formula; space group; case; theory; remark; result
clean Si(111)-2×2 with adatoms; -; band of the scissor of PH2 bonded to Si (one mode per cell) at the reacting site after the step PH3(g) → PH2* + H* (at an adatom and the nearest rest atom (bare Si and bare Si)), 1.5 nm² cell; rev-vdW-DF2; the product may have lower forms; harmonic vibrational wavenumber ν̃ 1039 cm^-1
ZnInGaO4; R3m; Si on Ga's site, ordered model, charge +1, no free-carrier scattering, 1e20 defects/cm³; PBEsol (partly with r2SCAN force constants) + T-matrix and Boltzmann transport; "the same calculation in r2SCAN missed its lab check on dopants that give free carriers; the real, disordered material conducts heat much less well"; "⟨τ_ph-def⁻¹⟩ at 0.5 THz (mass difference only) 0.0022 ns⁻¹; ⟨τ_ph-def⁻¹⟩ at 1 THz (mass difference only) 0.033 ns⁻¹; ⟨τ_ph-def⁻¹⟩ at 1.5 THz (mass difference only) 0.17 ns⁻¹; ⟨τ_ph-def⁻¹⟩ at 2 THz (mass difference only) 0.46 ns⁻¹; ⟨τ_ph-def⁻¹⟩ at 3 THz (mass difference only) 1.0 ns⁻¹; ⟨τ_ph-def⁻¹⟩ at 4 THz (mass difference only) 4.1 ns⁻¹"